| Formula | Space group | System | Theory | Remark | Result |
|---|---|---|---|---|---|
| ordered W0.5Mo0.5O3 | Amm2, orthorhombic | freestanding sheet, 1-layer-thick film | rev-vdW-DF2 | - | cleavage energy 0.29 J/m2 |
| boron antimonide (BSb) | Fmm2, orthorhombic | freestanding sheet, 2 monolayers | rev-vdW-DF2 | doubtful: the cell's symmetry or starting geometry may have kept it from a lower structure | out-of-plane distance between the outermost atoms 3.985 Å; mean interlayer spacing ⟨d⟩ 3.983 Å |
| ordered Mg0.75Zn0.25O(11-20) surface | R-3m, rhombohedral | film thickness 6.0 Å | DFT (PBEsol) | - | ionisation energy 4.82 eV |
| 2H-copper scandium oxide | - | neutral Vac_Cu, 32-atom host supercell, chemical potentials taken from the elemental phases | DFT (PBE) | - | formation enthalpy 1.25 eV |